Calculated properties

BaHo2Te4 [Pnma]; HSE06 hybrid DFT (remark: 4f levels left out); theoretical VBM–CBM gap: 1.3 eV